Simulation summary

- (101)-oriented alpha-cristobalite SiO₂ with 4.9 Q3 Si-OH surface sites per nm², band of the O-H stretch of weakly hydrogen-bonded OH bonded to Si (the higher in wavenumber of 2 such; 2 modes per cell) at the reacting site before the step O-SiMe3* + Al2Me6 → O-Al2Me5* + SiMe4 (earlier: SiMe3(NMe2) binds at O-H and loses NMe2 as HNMe2), cell area 1.6 nm²: DFT (PBEsol) (remark: not checked against measurements) infrared intensity (per cell, field normal to the surface) 0.4 km/mol